First-principles data

According to r2SCAN on r2SCAN+rVV10 geometries, an S atom (in HMnS; bonded to H and Mn; accepting an H bond from O) of the adsorbed product of the step O-Mn(EtCp)* + H2S → O-Mn(SH)* + EtCpH (earlier: Mn(EtCp)2 binds at O-H and loses EtCp as EtCpH) on SiO2(101) (α-cristobalite, single SiOH: 4.9 nm⁻²) (coverage 0.61 per nm²) (remark: the product may have lower forms) has a Bader effective charge of sulfur in the ground state of -0.57 e, a Bader charge of S with the core hole (hole charge included) of -0.29 e and a ΔN_Bader of the adsorbate (core-hole state minus ground state, overestimates charge transfer) of 0.19.
According to LAK on r2SCAN+rVV10 geometries, Te-site-doped 2H-MoTe2 (P63/mmc) with an atomic ratio As/(Te + As) of 1% (2.6×10²⁰ cm⁻³) (bulk layered crystal, periodic array of neutral dopants, at the undoped r2SCAN+rVV10 lattice, no spin-orbit coupling) (remark: the same calculation in HSE06 missed its lab check) has a calculated band gap change of the undoped host at the same hole concentration in a jellium background of 0.000 eV.
At the r²SCAN level, Zn on Si's site in 4H-SiC [P63mc] (on the hexagonal site of Si, net spin 2 μB at charge 0 and 1 μB at charge -1, in a metastable form at charge 0 and -1) (remark: the spin is unsure; such barriers missed their lab check, and real ones can be far lower) shows a non-radiative hole-capture barrier by Marcus theory, starting from charge state -1 of 0.10 eV.
According to rev-vdW-DF2, an ordered monolayer of the thiol C4H10S (R-SH → RS* + ½ H2, R = butyl) on pristine Re(0001) (3.81 molecules per nm², 1 per cell) (remark: this kind of calculation missed its lab check; such tilts were far too large) has an angle between the chain axis and the surface normal of 55 deg.
At the PBEsol on r2SCAN geometries level, amorphous MgAl2O4 with one added Mo atom (mean over cells' lowest sites) (remark: not checked against measurements; a learned potential made the glass) shows a (+4/+3) level relative to the valence band maximum of 1.58 eV and a (+3/+2) level relative to the valence band maximum of 2.33 eV.
At the transition-state theory on r2SCAN+rVV10 level, the reaction N-H* + LaCp3 → N-La(C5H5)2* + CpH (first ligand exchange) on (0001) surface of β-Si3N4 covered with NH2 (6.0 nm⁻²) and NH (6.0 nm⁻²) (1.50 nm² cell) (remark: this method missed its lab check on barriers; the products lie above the transition state) shows a log10 k for the surface reaction of the adsorbed reactant (k in s⁻¹, 100 °C) of -5.8, a log10 k for the surface reaction of the adsorbed reactant (k in s⁻¹, 200 °C) of -1.7, a log10 k for the surface reaction of the adsorbed reactant (k in s⁻¹, 300 °C) of 1.0 and a log10 k for the surface reaction of the adsorbed reactant (k in s⁻¹, 400 °C) of 2.9.
At the DD-r2SCAN level, the point defect Ti(B) in cubic BAs (net spin 1 μB at charge 0 and 2 μB at charge -1) (remark: such values missed their lab check) shows a Franck–Condon relaxation energy in charge state 0 after a vertical transition from charge state -1 of 0.03 eV, a SHR in charge state 0, from the geometry of charge state -1 of 1.1, an effective vibrational energy ħΩ of the charge 0 state along the 0/-1 configuration coordinate of 27 meV, a Franck–Condon relaxation energy in charge state -1 after a vertical transition from charge state 0 of 0.03 eV, a SHR in charge state -1, from the geometry of charge state 0 of 1.1 and an effective vibrational energy ħΩ of the charge -1 state along the 0/-1 configuration coordinate of 28 meV.
According to r2SCAN+rVV10//rev-vdW-DF2, the reaction Ru(CH2CHCHCH2)(PhEt)(g) + 32/3 O3(g) → Ru(s) + 12 CO2(g) + 8 H2O(g) (PhEt: ethylbenzene) (remark: this method missed its lab check, putting depositions too far uphill) has a reaction energy (electronic) of -85.45 eV, a ΔrG at 200 °C, pi = 1 bar for every gas of -90.55 eV, a ΔrG at 300 °C, pi = 1 bar for every gas of -91.71 eV and a ΔrG at 400 °C, pi = 1 bar for every gas of -92.85 eV.
At the r2SCAN ΔSCF level, an added C atom (bonded to 5 Ti at 2.04 to 2.16 Å; in the electrode's outer plane) at C on N's site (in the electrode's outer plane) in a stack of m-phase HfO2(010) film between TiN(001) contacts (remark: atoms' shifts narrowly missed their lab check; one small model of the interface; the stack has a lower, rebuilt form; the oxide's binding energies are probably too high) shows a C 1s core-electron binding energy (CEBE) from the Fermi level, with one-line calibration to experiment of 281.88 eV.
According to rev-vdW-DF2, Janus 2H WSSe monolayer (no substrate) with substitutional Te_Se (remark: not checked against measurements) has a formation energy of the neutral defect relative to solid Te and solid Se of 0.93 eV.
According to ωB97M-V/SMD//B3LYP-D4, aqueous hydrolysis of the Si–O bond in the Hf silicate model cluster Si(OH)3-OHf(OH)3 with the assistance of H3PO4 (3 further explicit waters, etchant at 1 mol/L, associative path) (remark: this method missed its lab check; includes the metal's uptake of water; the metal may hold too few waters; forms with a further bridge, which can be much lower, were left out) has a Gibbs free energy of the intermediate (adduct) relative to the separated reactants at 25 °C of 0.8 kJ mol⁻¹ and a G(product complex) − G(separated reactants) at 25 °C of -81.9 kJ mol⁻¹.
At the rev-vdW-DF2 level, an ordered monolayer of the thiol C11H22S (R-SH → RS* + H*, R = undec-10-enyl, H* on a surface anion) on wurtzite ZnO, clean (10-10) surface (4.47 molecules per nm², 3 per cell) (remark: not checked against measurements) shows a reaction energy per molecule relative to the uncoated surface and gas-phase molecules (negative = favorable) of -2.54 eV and a reaction energy per unit area relative to the uncoated surface and gas-phase molecules (negative = favorable) of -11.4 eV/nm².
According to HSE06 on r2SCAN geometries, an In atom (neighbours O at 2.09, 2.10, 2.12, 2.17 and 2.24 Å; nearest metal Zn at 3.07 Å; 3.22 Å from the defect) at an O vacancy with one H 2.8 Å away (charge 0; as H on metal; the missing O was bonded to 2 In, 1 Ga and 1 Zn; the metals nearest to the vacant site are In at 1.2 Å, Zn at 1.9 Å, Ga at 2.5 Å, In at 3.2 Å and Zn at 3.4 Å) in non-crystalline In–Ga–Zn oxide with [In]:[Ga]:[Zn] = 1:3:6 (remark: a learned potential made the glass; it may ionize in a larger cell; this form is never the stable one in HSE06) has a s-orbital spin population in the atom's PAW sphere of 0.002 electrons, a p-orbital spin population in the atom's PAW sphere of 0.000 electrons and an atomic d spin population ρd within the PAW radius of 0.000 electrons.
According to RPBE at r2SCAN's lattice, the (Si(In) + Be(Ga)) complex in CuAu-I ordered In0.5Ga0.5As [P-4m2] (In and Ga in alternate (001) planes (the real alloy is mostly random), charge 0, C1 symmetry, local vibrational mode: the 2nd highest of 6) has a harmonic frequency calculated in the 64-atom host supercell with one k-point of 449 cm^-1.
According to HSE06 ΔSCF, a Ga atom (bonded to 4 N at 1.94 to 1.96 Å; 1.9 Å from the defect's centre; 1.6 Å into the Al0.25Ga0.75N from the interface at the N face (000-1) of Al0.25Ga0.75N) at an N dangling bond (backed by three Ga) (charge 0; spin moment 1 μB; 1.2 Å into the Al0.25Ga0.75N from the interface at the N face (000-1) of Al0.25Ga0.75N) in a stack of Al2O3/Al0.25Ga0.75N(0001) (remark: atoms' shifts narrowly missed their lab check; one small model of the interface; the glass has partly ordered; the mean of any spin-split line) has a ΔEB(Ga 2p) with respect to the mean EB inside the Al0.25Ga0.75N without the defect of 0.24 eV.
According to RPBE, nitrogen diffusion along the CSL heterointerface of Ir(111) and O-terminated low-quartz SiO2(0001) (matched at 13:4 surface cells, rotated by 13.9°, SiO2 strained by -0.4% and -0.4%) (remark: the same calculation in r2SCAN missed its lab check; an idealized interface; some host atoms leave their sites in the lowest form) has a ΔE(N_i) relative to the most stable N state there of 0.00 eV.
According to r²SCAN, germanium at the coincidence-lattice interface of copper (111) with the titanium-terminated (111) face of TiN (one solute atom per 0.66 nm², matched at 4:3 surface cells, rotated by 30°, TiN strained by -2.4% and -2.4%) (remark: this method missed its lab check; an idealized interface, with no sites tried inside the TiN; the conductor would break within itself first) has a solute-induced change in the work of separation per solute atom in the Rice-Wang model, solute on the TiN side after fracture (negative = embrittling) of -0.27 eV and an areal change in work of separation caused by the solute (negative if embrittling), solute on the TiN fracture surface of -0.07 J/m^2.
At the r²SCAN level, zirconium oxide (ZrO2) [P21/c] (baddeleyite structure, axes a < b < c, β = 99°, in tension along [100], other stresses relaxed) shows a strain energy at 11.2% tensile strain of 102.3 meV/atom, a strain energy at 11.9% tensile strain of 113.2 meV/atom and a strain energy at 12.2% tensile strain of 118.7 meV/atom.
According to ωB97X-D3(BJ), the gas-phase reaction CH3CH2OH + SiCl(OSiH3)3 → HCl + Si(OSiH3)3(OCH2CH3) (second reactant: a molecular model of a chloride; surface modeled: silica) has a ΔSr(T = 298 K, P = 1 bar) of -34.3 J/(mol K).
At the r2SCAN on r2SCAN+rVV10 geometries level, reacted SiMe3Cl (split into C3H9Si (on O) and Cl (on Pt)) on Pt(111)-(2×2)-O (θ = 1/4, fcc sites) (coverage 0.94 per nm²) (remark: other products may be lower) shows a work function of the adsorbate-covered surface of 5.32 eV.
According to DD-RSH-CAM, the point defect Ga(Bi) in BiSbTe3 [P2/m] (an ordered alloy) has a nearest-neighbor Ga-Te distance (charge state 0) of 2.71 Å, a Ga off-site displacement, q = 0 of 0.41 Å, a nearest-neighbor Ga-Te distance (charge state -2) of 3.02 Å and a Ga off-site displacement, q = -2 of 0.04 Å.
According to rev-vdW-DF2, an ordered monolayer of the alkyne C20H38 (R-C≡CH → RCC* + ½ H2, R = octadecyl) on bare Co(0001) (5.44 molecules per nm², 2 per cell) (remark: not checked against measurements) has a reaction energy per molecule relative to the uncoated surface and gas-phase molecules (negative = favorable) of -3.34 eV, a reaction energy per unit area relative to the uncoated surface and gas-phase molecules (negative = favorable) of -18.2 eV/nm² and a bare-surface work function Φ0 of 5.23 eV.
At the r²SCAN level, the (Ti(Hf) + F(O)) complex in HfSiO4 [I41/amd] (charge -1, Cs symmetry, local vibrational mode: the only one, mainly a stretch of Si-F, in a phonon gap) shows a fraction of the mode's kinetic energy localized on the defect's F atom of 0.54, a kinetic energy fraction of the mode localized on a Si neighbor at 1.64 Å from the defect F of 0.38 and a polar angle θ of the displacement relative to c (defect F) of 63 deg.
According to r²SCAN, interstitial H near the interface of nitrided SiO2 on Si0.75Ge0.25(110) strained to Si (0.5 Å into the amorphous SiO2 from interface 1, bonded to 1 N at charge +1, bonded to 1 Si at charge -1) (remark: one site in one model; shallow levels aren't counted) has a sole stable charge state within the Si0.75Ge0.25 band gap of 1 e.
At the PBEsol level, Au on Ta's site at the 1/2⟨111⟩ screw dislocation in Ta [Im-3m] (Burgers vector 1/2⟨111⟩, line along ⟨111⟩, one defect per 8.5 Å of line) shows an Au nearest-neighbour distance in bulk of 2.86 Å and a Löwdin partial charge of Au in bulk material of 0.71 e.
According to LAK on r2SCAN geometries, an O atom (bonded to 1 In and 2 Zn; 3.14 Å from the defect) at an O vacancy (charge +2; the missing O was bonded to 2 In and 1 Ga; nearest metals In at 2.1 Å, In at 2.4 Å, Ga at 2.8 Å, Ga at 3.1 Å and Zn at 3.3 Å) in non-crystalline In–Ga–Zn oxide with [In]:[Ga]:[Zn] = 2:3:1 (remark: such values missed their lab check; a learned potential made the glass; includes a lasting rearrangement of the glass; the sign means little, as η is near 1) has a ¹⁷O QCC (C_Q) of -4.86 MHz.
According to BEEF-vdW + harmonic transition-state theory on rescaled rev-vdW-DF2 geometries and vibrations, inward diffusion of F at the W(100) surface (1.2 F atoms/nm², from its most stable site up to 2.15 Å deep to that 2.15 to 4.3 Å deep) (remark: not checked against measurements) has a log₁₀(k/s⁻¹) at 200 °C of 3.4, a log₁₀(k/s⁻¹) at 300 °C of 4.8 and a log₁₀(k/s⁻¹) at 400 °C of 5.9.
According to r2SCAN + T-matrix, the point defect Au(Al) in wurtzite AlN [P63mc] (charge -2) (remark: not checked against measurements; the defect's scattering is probably a little low; a charged defect's resonance can depend on the cell's size; rough, as an atom is too loosely held to be harmonic) has a minimum resonant phonon-scattering frequency, sharp or broad, from the phase shifts δ(ω) of 0.90 THz.
According to HSE06 on r2SCAN+rVV10 geometries, polar orthorhombic (Pca21) HfO2 with Ba on 6.25% of the cation sites and Mo on 6.25% of the cation sites (stress-free, one quasi-random Hf28Ba2Mo2O64 cell, uniform polarization reversal with the polar and spacer layers swapping roles) (remark: not checked against measurements) has a polarization switching barrier of 8.9 meV per formula unit.
According to PBEsol on HSE06 geometries, the point defect Re(Ti) in rutile TiO2 (charge 0, spin 3/2, about D2h symmetry, nucleus: Ti with 6 O at 1.93 to 1.99 Å, 3.57 Å from the atom with the most spin, mean of 4 alike) (remark: not checked against measurements) has a ⁴⁷Ti QCC of -12.5 MHz.
According to HISS + transition-state theory with r2SCAN prefactors, interstitial H in amorphous Ga-Zn oxide (Ga:Zn = 2:1) (168-atom sample no. 8) (remark: a learned potential made the glass; the activation energy is too high, to judge by measurements) has a log₁₀ D_eff (cm² s⁻¹) at 100 °C, accounting for trapping in charge state -1, with the Fermi level at the conduction-band minimum of -28.1, a log₁₀ D_eff (cm² s⁻¹) at 200 °C, accounting for trapping in charge state -1, with the Fermi level at the conduction-band minimum of -22.3, a log₁₀ D_eff (cm² s⁻¹) at 300 °C, accounting for trapping in charge state -1, with the Fermi level at the conduction-band minimum of -18.5 and a log₁₀ D_eff (cm² s⁻¹) at 400 °C, accounting for trapping in charge state -1, with the Fermi level at the conduction-band minimum of -15.9.
At the r²SCAN level, the point defect Cl(i) in tantalum silicide (TaSi2) [P6222] (most stable site, Cl next to 6 Si and 2 Ta, host Si displaced off the lattice sites, Cl taken from HCl with release of H2) (remark: not checked against measurements) shows a dissolution energy neglecting zero-point vibrations of 7.66 eV and a zero-point-corrected energy of solution ΔE_sol of 7.66 eV.